First-principles data

formula & space group & functional & free-carrier plasma frequency [eV] & rms electron group velocity at EF [×10⁵ m/s] & ρλ [×10⁻¹⁶ Ω m²] & plasma frequency along the direction where it is lowest [eV] & largest principal plasma frequency [eV] & ρ × λ (best axis) [×10⁻¹⁶ Ω m²] \\
\hline
orthorhombic RhSr₃ & Cmcm & r2SCAN+rVV10 & 2.66 & 3.90 & 28.6 & 2.33 & 3.12 & 20.6 \\